## CoAl6Si2 (P-62m)
PBEsol results
bulk modulus B: 106 GPa

## TiTaNb2N4 (P4mm)
PBEsol results
bulk modulus B: 327 GPa

## SnHg4Sr6Ge3 (C2)
PET-MAD-S 1.6 (machine-learned potential) results
bulk modulus B: 37 GPa

## LiInSe2 (I41/amd)
PBEsol results
bulk modulus B: 44 GPa

## Mn2La3N5 (Immm)
PET-OMat-S (machine-learned potential) results
remark: not the ground state
bulk modulus B: 132 GPa

## Ir5VNb2 (Amm2)
PBEsol results
bulk modulus B: 310 GPa

## Ti2WP2 (P4/mbm)
PBEsol results
bulk modulus B: 199 GPa

## Cu4HfY (P4/mmm)
PBEsol results
bulk modulus B: 117 GPa

## In5GaTeSe5 (Cm)
rVV10 results
bulk modulus B: 27 GPa

## Zn2Ca2SrBaN4 (Amm2)
HSE06 results
bulk modulus B: 70 GPa

## Hf5ScRu4Ga2 (I4/mmm)
PBEsol results
bulk modulus B: 166 GPa

## Hg8S6TeSe (Cm)
Stillinger-Weber (force field) results
bulk modulus B: 62 GPa

## Ca2CrNbO6 (P21/c)
PET-OMat-S (machine-learned potential) results
remark: not the ground state
bulk modulus B: 160 GPa

## AgAu3In8 (P422)
PET-OMat-S (machine-learned potential) results
bulk modulus B: 56 GPa

## Pd3RuSiGe3 (Pm)
PET-MAD-S 1.6 (machine-learned potential) results
bulk modulus B: 125 GPa

## AuLuBaTe3 (Cmcm)
SevenNet-l3i5 (machine-learned potential) results
bulk modulus B: 33 GPa

## Pd3Ta (P2_1/m)
PET-MAD-S 1.6 (machine-learned potential) results
bulk modulus B: 195 GPa

## ZrTe2 (C2/m)
MACE-MPA-0 (machine-learned potential) results
bulk modulus B: 59 GPa

## Mg5SSe4 (Immm)
PBEsol results
bulk modulus B: 67 GPa

## NaKRb2Cs2As2 (P3m1)
PET-OMat-S (machine-learned potential) results
bulk modulus B: 11 GPa

## CdMgS2 (P-4m2)
PBEsol results
bulk modulus B: 60 GPa

## Ga3Al4B3P8As2 (Cm)
MACE-MPA-0 (machine-learned potential) results
bulk modulus B: 86 GPa

## MoW4C5 (P-6m2)
HSE06 results
bulk modulus B: 419 GPa

## Ga2GeS (I-42d)
PBEsol results
bulk modulus B: 64 GPa